[HSE06] Ag26W7O34 [C2]: calculated energy gap = 2.61 eV
[r2SCAN+rVV10] Rh2Se3 [Pbcn]: compression modulus = 140 GPa
[r2SCAN] Sc3Be2O2N3 [Cmc21]: volume = 9.8 Å^3/atom
[r2SCAN+rVV10] In2HgTe2 (0001) [P-3m1]: VBM depth below vacuum = 5.54 eV
[r2SCAN] La3Pt2CuAu3 [P-62m]: net magnetization = 0.00 μ_B/atom
[r2SCAN] Re2La2O7 [Fd-3m]: mass per unit volume = 8.55 g cm⁻³, energy above the convex hull of competing phases = 117 meV per atom, cohesive energy = 6.46 eV atom⁻¹
[r2SCAN] Rb2HgP [R-3m]: volume = 36.2 Å^3/atom
[r2SCAN+rVV10] Au4PCl [Cmcm]: mass per unit volume = 10.93 g cm⁻³, energy above the convex hull of competing phases = 174 meV per atom, cohesive energy = 3.40 eV atom⁻¹, Fermi-level density of states = 0.32 per eV per atom